Calculated properties

compound & system & functional & remark & surface-normal component of the infrared intensity per cell [km/mol] \\
\hline
amorphous SiO2 with 4.1 OH per nm² & band of the wag of CH2 bonded to two C (mixed with the wag of CH2 bonded to C and N; 2 modes per cell) at the reacting site after the step O-H* + SiMe3(NC4H8) → O-SiMe2(NC4H8)* + CH4, 1.5 nm² cell & r2SCAN+rVV10 & not checked against measurements; one small patch, and a learned potential made the glass; the product may have lower forms & 1.3 \\
bare Ir(111) surface & band of the C-O stretch of CO bonded to Co and Ir (one mode per cell) at the reacting site after the step CoCp(CO)2 → Co(C5H5)(CO)* + CO*, 1.0 nm² cell & r2SCAN+rVV10 & not checked against measurements; the product may have lower forms & 70 \\